[PBEsol] rhombohedral Cd2InSbO6 (R3): formation energy = -1.4 eV per atom
[r²SCAN+D3(BJ)] trigonal In2Al2STe3 (P3m1): formation energy = -0.5 eV per atom
[PBEsol] Co2PtCu (Pmmm): formation energy = 0.0 eV per atom
[MACE-MPA-0 (machine-learned potential)] rhombohedral InGaCdO4 (R3m): formation energy = -1.7 eV per atom
[r²SCAN+rVV10] tetragonal YCuZnIn2 (I4mm) (remark: doubtful: it includes the strain energy of another functional's geometry): formation energy = -0.4 eV per atom
[TPSS] tetragonal K2SF2Cl4 (I4/mmm): formation energy = -1.3 eV per atom
[LDA] CoPtAgCu (Pmm2) (remark: doubtful: it includes the strain energy of another functional's geometry): formation energy = 0.2 eV per atom
[LDA] hexagonal HfNi6Ge6 (P6/mmm) (remark: doubtful: it includes the strain energy of another functional's geometry): formation energy = -0.4 eV per atom
[r2SCAN] tetragonal CrPt2Zn (P4/mmm): formation energy = -0.5 eV per atom
[r2SCAN] CoAg3Au2Sn8 (Pm): formation energy = 0.0 eV per atom
[PET-OMat-S (machine-learned potential)] MnZn2 (P4/mmm) (remark: not the ground state): formation energy = 0.2 eV per atom
[r2SCAN] Rh8Cu (I4/mmm): formation energy = 0.1 eV per atom
[HSE06] tetragonal WCoNi2Al4 (P4/mmm) (remark: doubtful: it includes the strain energy of another functional's geometry): formation energy = -0.4 eV per atom
[r2SCAN] CsTlCu2Br4 (I222): formation energy = -1.0 eV per atom
[rVV10] monoclinic HfVPt2Se8 (P2/m), in the ferromagnetic phase: formation energy = -0.6 eV per atom
[SOGGA] Cd3Zn2S4Se (Imm2) (remark: doubtful: it includes the strain energy of another functional's geometry): formation energy = -0.5 eV per atom
[PET-OMat-S (machine-learned potential)] orthorhombic CaNi5AlGa (Cmcm): formation energy = -0.2 eV per atom
[HSE06] AlCu6 (C2/m) (remark: doubtful: it includes the strain energy of another functional's geometry): formation energy = -0.1 eV per atom
[LDA] trigonal CsScCdCl6 (P312) (remark: doubtful: it includes the strain energy of another functional's geometry): formation energy = -2.0 eV per atom
[WC] tetragonal KCuH3 (I4/mmm): formation energy = 0.0 eV per atom
[BEEF-vdW] hexagonal Zr2MoC2 (P-6m2): formation energy = -0.5 eV per atom
[r2SCAN] monoclinic W4BC (P2/c): formation energy = -0.1 eV per atom
[LDA] trigonal Sb3Ga3P2As4 (P3m1) (remark: doubtful: it includes the strain energy of another functional's geometry): formation energy = 0.1 eV per atom
[mBEEF] monoclinic Y4PSe2Te (P2/m) (remark: doubtful: it includes the strain energy of another functional's geometry): formation energy = -1.8 eV per atom
[optB88-vdW] La3Zn2N3P2 (I4/mmm) (remark: doubtful: it includes the strain energy of another functional's geometry): formation energy = -1.0 eV per atom
[r2SCAN] tetragonal Ba3GaO4F (I4/mcm): formation energy = -3.0 eV per atom
[r2SCAN] orthorhombic CsMg3ZnNAs2 (Pmm2): formation energy = -0.5 eV per atom
[LAK] cubic RaCaScPO6 (F-43m): formation energy = -2.9 eV per atom
[r2SCAN] rhombohedral Li4CuBr5 (R3m): formation energy = -1.6 eV per atom
[MACE-MPA-0 (machine-learned potential)] CrPt6Ga (P4/mmm): formation energy = -0.3 eV per atom
[PET-OMat-S (machine-learned potential)] Y2Co3RuGe4 (P-4m2): formation energy = -0.6 eV per atom
[r2SCAN] hexagonal WV3C2N2 (P-6m2) (remark: doubtful): formation energy = -0.6 eV per atom